Calculated properties

Crystal  System  Functional  Remark  Core-level N 1s binding-energy shift (relative to N bonded to 2 N in gaseous benzotriazole) [eV]  Final-state (screening) part of the N 1s shift (relative to N bonded to 2 N in gaseous benzotriazole) [eV]
dried amorphous SiO2, with strained, exposed Si and 1.4 free OH per nm²  N atom (bonded to 2 N) of intact adsorbed benzotriazole, coverage 0.69 per nm²  r2SCAN ΔSCF on r2SCAN+rVV10 geometries  not checked against measurements; one small patch, and a learned potential made the glass; the surface is metastable, as it has a lower form; less sure, as electrons probably drifted into a level that the hole pulls down  1.67  -0.93